Simulation summary

With PBEsol, we obtain for Be2ScWS3O3 (P1) an enthalpy of formation of -1.68 eV atom⁻¹. Calculations on HfTiSe4 (P2/m) with SevenNet-0 (machine-learned potential) (remark: doubtful: it includes the strain energy of another functional's geometry) yield an enthalpy of formation of -1.23 eV atom⁻¹.